{"compound": "TaNbN2", "space_group": "C2", "system": "+1% biaxial strain in the (010) plane", "method": "RPBE", "density of states within about 0.4 eV of the Fermi level [states/eV per atom]": 0.135}